Formula & Case & Functional & Remark & εxx^∞ (x ⊥ c) & Extraordinary component of the high-frequency dielectric tensor, E ∥ c \\
\hline
wurtzite AlN with Sc on 16.7% of the cation sites, with the dopants filling whole columns along c & stress-free, Al40Sc8N48 cell & LDA & the same calculation in r2SCAN+rVV10 missed its lab check & 4.93 & 5.15 \\
Mg/Ta co-substituted wurtzite AlN with cation-site fractions of 33.3% Mg and 16.7% Ta & stress-free, one quasi-random Al24Mg16Ta8N48 cell & PBEsol & the same calculation in r2SCAN+rVV10 missed its lab check & 5.44 & 6.01 \\
wurtzite-type AlN with scandium substituted on 4.17% of the cation sites & stress-free, one quasi-random Al46Sc2N48 cell & r2SCAN & the same calculation in r2SCAN+rVV10 missed its lab check & 4.28 & 4.47 \\
wurtzite AlN with Yb on 25% of the cation sites & stress-free, one quasi-random Al36Yb12N48 cell & PBEsol & the same calculation in r2SCAN+rVV10 missed its lab check & 5.27 & 5.46 \\
wurtzite AlN doped with Zr (6.25% of cation sites), charge-compensated by cation vacancies (2.08% of cation sites) & (0001) film at +3% biaxial strain, one quasi-random Al44Zr3N48 cell & r²SCAN+rVV10 & this method missed its lab check & 4.53 & 4.72 \\
wurtzite-type Ga0.75Sc0.25N with aluminum substituted on 25% of the cation sites & stress-free, one quasi-random Ga24Sc12Al12N48 cell & PBEsol & the same calculation in r2SCAN+rVV10 missed its lab check & 5.81 & 6.03 \\
Be/Si co-substituted wurtzite GaN with cation-site fractions of 12.5% Be and 12.5% Si & stress-free, one quasi-random Ga36Be6Si6N48 cell & LDA & the same calculation in r2SCAN+rVV10 missed its lab check & 5.43 & 5.64 \\
wurtzite-type AlN with yttrium substituted on 16.7% of the cation sites & (0001) film at +2% biaxial strain, one quasi-random Al40Y8N48 cell & LDA & the same calculation in r2SCAN+rVV10 missed its lab check & 5.10 & 5.25 \\
Ga/La co-substituted wurtzite AlN with cation-site fractions of 16.7% Ga and 16.7% La & stress-free, one quasi-random Al32Ga8La8N48 cell & r2SCAN & the same calculation in r2SCAN+rVV10 missed its lab check & 5.35 & 5.41 \\
wurtzite-type ZnO with magnesium substituted on 50% of the cation sites & (0001) film at +2% biaxial strain, one quasi-random Zn24Mg24O48 cell & PBEsol & the same calculation in r2SCAN+rVV10 missed its lab check & 3.78 & 3.88 \\
Zn/Si co-substituted wurtzite AlN with cation-site fractions of 16.7% Zn and 16.7% Si & (0001) film at -2% biaxial strain, one quasi-random Al32Zn8Si8N48 cell & r²SCAN+rVV10 & this method missed its lab check & 4.42 & 4.68 \\
wurtzite-type AlN with lutetium substituted on 16.7% of the cation sites & (0001) film at +3% biaxial strain, one quasi-random Al40Lu8N48 cell & r2SCAN & the same calculation in r2SCAN+rVV10 missed its lab check & 4.67 & 4.84 \\
Zn/Nb co-substituted wurtzite GaN with cation-site fractions of 4.17% Zn and 2.08% Nb & stress-free, one quasi-random Ga45Zn2NbN48 cell & HSE06 & the same calculation in r2SCAN+rVV10 missed its lab check & 5.20 & 5.36 \\
wurtzite AlN doped with Zr (12.5% of cation sites), charge-compensated by cation vacancies (4.17% of cation sites) & stress-free, one quasi-random Al40Zr6N48 cell & PBEsol & the same calculation in r2SCAN+rVV10 missed its lab check & 5.11 & 5.35 \\
Mg/Hf co-substituted wurtzite Al0.75Sc0.25N with cation-site fractions of 2.08% Mg and 2.08% Hf & stress-free, one quasi-random Al34Sc12HfMgN48 cell & HSE06 & the same calculation in r2SCAN+rVV10 missed its lab check & 4.65 & 4.85 \\
wurtzite-type AlN with scandium substituted on 33.3% of the cation sites & (0001) film at +2% biaxial strain, one quasi-random Al32Sc16N48 cell & PBEsol & the same calculation in r2SCAN+rVV10 missed its lab check & 5.46 & 5.85 \\
wurtzite AlN doped with Ge (6.25% of cation sites), charge-compensated by cation vacancies (2.08% of cation sites) & stress-free, one quasi-random Al44Ge3N48 cell & r2SCAN & the same calculation in r2SCAN+rVV10 missed its lab check & 4.25 & 4.44 \\
wurtzite-type Al0.67Sc0.33N with gallium substituted on 16.7% of the cation sites & (0001) film at -2% biaxial strain, one quasi-random Al24Sc16Ga8N48 cell & r²SCAN+rVV10 & this method missed its lab check & 5.13 & 5.34 \\
wurtzite-type GaN with yttrium substituted on 8.33% of the cation sites & (0001) film at +3% biaxial strain, one quasi-random Ga44Y4N48 cell & LDA & the same calculation in r2SCAN+rVV10 missed its lab check & 6.18 & 6.14 \\
Mg/Si co-substituted wurtzite AlN with cation-site fractions of 16.7% Mg and 16.7% Si & (0001) film at -1% biaxial strain, one quasi-random Al32Mg8Si8N48 cell & r²SCAN+rVV10 & this method missed its lab check & 4.21 & 4.42 \\
wurtzite Al0.67Sc0.33N doped with Ti (18.8% of cation sites), charge-compensated by cation vacancies (6.25% of cation sites) & stress-free, one quasi-random Al20Sc16Ti9N48 cell & r²SCAN+rVV10 & this method missed its lab check & 6.06 & 6.79 \\
wurtzite-type GaN with lanthanum substituted on 16.7% of the cation sites & stress-free, one quasi-random Ga40La8N48 cell & HSE06 & the same calculation in r2SCAN+rVV10 missed its lab check & 5.73 & 5.80 \\
wurtzite-type GaN with indium substituted on 33.3% of the cation sites & stress-free, one quasi-random Ga32In16N48 cell & HSE06 & the same calculation in r2SCAN+rVV10 missed its lab check & 5.59 & 5.76 \\
Na/Y co-substituted wurtzite ZnO with cation-site fractions of 8.33% Na and 8.33% Y & stress-free, one quasi-random Zn40Na4Y4O48 cell & HSE06 & the same calculation in r2SCAN+rVV10 missed its lab check & 3.60 & 3.64 \\